α-cristobalite SiO<sub>2</sub>(101) at a hydroxyl coverage of 4.9 nm⁻² (one OH per silanol Si), reaction O-BH2* + H2O → O-BH(OH)* + H2 (co-reactant's ligand exchange; following O-H* + BH3 → O-BH2* + H2; the grafted B is bonded to one O of the surface), 1.63 nm² surface cell | r2SCAN+rVV10 | slab HOMO energy vs. vacuum before reaction -7.74 eV | slab LUMO energy relative to vacuum before the reaction step -1.61 eV | change in the slab's outward dipole per supercell on going from the initial surface to the saddle point 0.25 e Å
amorphous InGaZnO_x (In/Ga/Zn molar ratio 2/3/1), Ga atom (with a share of the trapped electrons; neighbours O at 1.86, 1.87 and 1.97 Å; nearest metal Ga at 2.39 Å; 2.34 Å from the defect) at interstitial H (charge -1; as a hydroxyl; nearest metals Ga at 2.3 Å, Zn at 2.5 Å, In at 2.6 Å, Ga at 3.1 Å and In at 3.1 Å) | r²SCAN (remark: a learned potential made the glass; metals trap two of the electrons, and in HSE06 such forms are almost never as stable as charge +1; includes a lasting rearrangement of the glass) | change in s-orbital occupation in the atomic sphere relative to the same atom in the defect-free structure 0.09
gaseous AlCl(NiPr2), name: chloro(diisopropylamido)aluminium | CCSD(T)//ωB97X-D3(BJ) (remark: not checked against measurements) | IE_v 7.77 eV | adiabatic ionization energy 6.25 eV | vertical first electron affinity 1.27 eV | electron affinity (adiabatic) 1.77 eV | vertical detachment energy (VDE) of the anion 2.21 eV
baddeleyite-type hafnia, hafnium-site tungsten adjacent to interstitial hydrogen (W<sub>Hf</sub>–H<sub>i</sub>), charge 0, spin 1/2, about C1 symmetry, nucleus: Hf with 7 O at 2.06 to 2.25 Å, 3.5 Å from the atom with the most spin | HSE06 | spin density integrated over the atom's Voronoi cell 0.002 electrons | integrated d spin density inside the atomic PAW sphere 0.002 electrons
boron nitride (No. 216), interstitial iron (Fe<sub>i</sub>), q = +1, 1 unpaired spin, defect density 1e20 cm⁻³, without phonon-carrier scattering | r2SCAN + T-matrix and Boltzmann transport (remark: this method missed its lab check on dopants that give free carriers; the defect's scattering is probably a little low; leaves out scattering by the defect's spin or reorientation; rough, as an atom is too loosely held to be harmonic) | ⟨τ<sub>ph</sub>-def⁻¹⟩ at 3 THz 71 ns⁻¹ | ⟨τ<sub>ph</sub>-def⁻¹⟩ at 4 THz 41 ns⁻¹ | ⟨τ<sub>ph</sub>-def⁻¹⟩ at 6 THz 700 ns⁻¹ | ⟨τ<sub>ph</sub>-def⁻¹⟩ at 8 THz 380 ns⁻¹ | ⟨τ<sub>ph</sub>-def⁻¹⟩ at 12 THz 310 ns⁻¹ | ⟨τ<sub>ph</sub>-def⁻¹⟩ at 16 THz 200 ns⁻¹
otherwise adsorbate-free Si(001)-(2×1) capped by one monolayer of Ge, reaction B(C2H5)2* → BC2H5* + H* + C2H4(g) (β-hydride elimination; the group's β H atom goes to a surface Ge atom that is three or more bonds from its site) at the two atoms of one dimer (Ge-B(C2H5)2 and Ge-H), surface cell area 2.36 nm² | RPBE//r2SCAN+rVV10 (remark: not checked against measurements; a spin crossing wasn't calculated; the saddle covers only part of the step) | reaction barrier 1.97 eV | maximum uphill energy along the full pathway through desorption, from any state to any later one 2.10 eV
aluminum nitride, aluminum-site scandium adjacent to a vacancy on the aluminum sublattice (Sc<sub>Al</sub>–V<sub>Al</sub>), spin-polarized, total moment 2 μB at charge state +1 and 3 μB at charge state 0, not the lowest-energy structure but a metastable one at charge state 0 | HISS (remark: the spin is unsure; may be a broken-symmetry spin state; the pair isn't bound at some charges) | ΔQ (+1/0) 1.60 amu^½ Å | ΔR<sub>max</sub> between charge states +1 and 0 0.17 Å
amorphous InGaZnO<sub>4</sub> with a low mass density of 5.53 g cm⁻³, Zn atom (bonded to 4 O; 3.77 Å from the defect) at interstitial H (charge +1; as a hydroxyl; nearest metals Ga at 2.3 Å, Zn at 2.4 Å, Zn at 2.5 Å, Zn at 2.5 Å and Ga at 2.9 Å) | LAK on r2SCAN geometries (remark: such values missed their lab check; a learned potential made the glass; the sign means little, as η is near 1) | zinc-67 quadrupolar coupling C_Q -28.8 MHz